Computed values

Within PBEsol, a (110) slab of Cl6Fr2Ni (#225) (slab thickness = 14.5 Å) is found to have a calculated bandgap of 0.7 eV.
A neutral Pt-on-Al antisite in PtAlO4 (I41md) (24-atom cell, from the pure elements) was studied in PET-MAD-S 1.6 (machine-learned potential), where its E_f equals 6.2 eV.
Al4Ni2PtRu (#99) was studied in r2SCAN+rVV10, where its DOS within ~0.4 eV of E_F equals 0.367 states/eV per atom.
BiCaO3 (#148) was studied in MACE-MPA-0 (machine-learned potential), where its formation energy per atom equals -2.0 eV per atom.
Within r2SCAN, ZrPt6Zn5 (Cmmm) is found to have an average volume per atom of 15 Å³/atom.
A (001) slab of TaTi (#129) (slab thickness = 6.4 Å) was studied in r2SCAN+rVV10, where its work function equals 3.4 eV.
Within HSE06, neutral Va_{Te} (next to 2 Cd and 2 Hg) in CdHg3Te4 (#115) (32-atom supercell, elemental reference states) (remark: doubtful: it includes the strain energy of another functional's geometry) is found to have an E_f of 2.4 eV.
Nb6SnWS16 (Pm) was studied in r2SCAN+D3(BJ) (remark: doubtful: it includes the strain energy of another functional's geometry), where its enthalpy of mixing ΔH_mix from the R3m end members Nb3WS8 and Nb3SnS8 equals 40.98 meV atom⁻¹.
Within AM05, neutral In_{Ga} (site 1 of 2) in As3BGaIn (#1) (24-atom supercell, elemental reference states) (remark: doubtful: it includes the strain energy of another functional's geometry) is found to have an E_f of 0.3 eV.
Within HSE06, Cu2LiSbSe4 (#121) (remark: doubtful) is found to have a calculated largest spacing between adjacent energy levels near the Fermi level of 0.938 eV.
Pb2SeSn2Te3 (#1) was studied in PBEsol, where its lattice constant a equals 4.440 Å, its lattice parameter b equals 7.677 Å and its lattice constant c equals 7.707 Å.
Within r2SCAN, chalcopyrite CuInSe2 (#122) is found to have a lattice constant a of 5.803 Å and a lattice constant c of 11.67 Å. In experiments on it, a = 5.785, c = 11.57 Å (chalcopyrite, 298 K).
SrIrBN (P4/nmm) was studied in optB88-vdW (remark: doubtful: it includes the strain energy of another functional's geometry), where its formation energy per atom equals -1.1 eV per atom.
Within GAM, Cd_{Ga} (site 2 of 3) in Ca2Ga4Pd3Pt (#21) (sublattice concentration 1/12) (remark: doubtful: it includes the strain energy of another functional's geometry) is found to have an energy of substitution of 0.6 eV.
Within HSE06, a (10-10) slab of Fe6Ge2Si (#189) (slab thickness = 16.7 Å) is found to have a DOS within ~0.2 eV of E_F of 0.351 states/eV per atom, a spin polarisation of the electronic states near the Fermi level of -28.21 % and a largest local magnetic moment (spin contribution) of 3.036 μB.
Within HISS, Hf3S2Se8Ta2 (#1) is found to have a DOS within ~0.4 eV of E_F of 0.216 states/eV per atom.
Within HSE03, AlAuS2 (#13) is found to have a conduction-band effective mass of 0.28 m_e.
Within BEEF-vdW, As3Nb4PRh4 (#6) is found to have a calculated bandgap of 0.0 eV.
Br_{S} (site 4 of 8) in Mo4S8Se2W (#8) (sublattice concentration 1/24) was studied in rVV10 (remark: doubtful: it relaxed to a cell whose proportions differ from the given one's by over 8%), where its energy of substitution equals 1.4 eV.
Within r2SCAN, S substituting for Se (3-fold site) in Sb3Se4 (R-3m) (1 in 16) (remark: doubtful: it includes the strain energy of another functional's geometry) is found to have an energy of substitution of 0.1 eV.
Within HISS, the (010) surface of Cu2HfS3 (P21/m) (3.6 Å film) is found to have a conduction band minimum below the vacuum level of 3.9 eV.
A neutral Ga-on-Ta antisite (3-fold site) in Ta5GaB2 (Fmmm) (32-atom cell) was studied in BEEF-vdW, where its DOS within ~0.4 eV of E_F equals 0.488 states/eV per atom.
Within PBEsol, a (110) slab of CuPt3 (#123) (slab thickness = 3.9 Å) is found to have a surface energy σ of 2.3 J m-2.
Mn4TaTi (#216) was studied in r2SCAN (remark: doubtful), where its DOS within ~0.4 eV of E_F equals 0.750 states/eV per atom, its spin polarisation of the electronic states near the Fermi level equals 48.16 % and its largest local magnetic moment (spin contribution) equals 1.883 μB.
AsClSe (#156) was studied in r2SCAN+D3(BJ), where its bulk modulus B equals 31 GPa.
Within DD-RSH-CAM, As substituting for Se (site 1 of 3) in Rb2Sb2SSe3 (P1) (1 in 12) is found to have a calculated E_gap (HOMO-LUMO) of 1.416 eV, a cell spin magnetic moment of 1 μB and a largest local magnetic moment (spin contribution) of 0.330 μB.
A (11-20) slab of Ce2O2S (#164) (slab thickness = 7.8 Å) was studied in HSE06, where its IP equals 3.3 eV.
Mn_{Cr} in CrO8Rb3 (#121) (sublattice concentration 1/4) was studied in HSE06, where its calculated largest spacing between adjacent energy levels near the Fermi level equals 2.098 eV, its calculated E_gap (HOMO-LUMO) equals 2.098 eV, its cell spin magnetic moment equals 5 μB and its largest local magnetic moment (spin contribution) equals 3.039 μB.
Sn substituting for In in Hf2Au2In (P42/mnm) (1 in 8) was studied in PBEsol, where its energy of substitution equals 0.1 eV.
A (110) slab of AuMg4Pd5 (#123) (slab thickness = 9.1 Å) was studied in mBEEF, where its work function equals 4.3 eV.
Within MS1, Ga_{Zn} in AgCuSnTe4Zn (#82) (sublattice concentration 1/5) is found to have a calculated E_gap (HOMO-LUMO) of 0.000 eV.
Neutral Va_{O} (next to 1 B) in B6Ba2O12Pb (#148) (42-atom supercell, elemental reference states) was studied in r2SCAN, where its E_f equals 6.2 eV.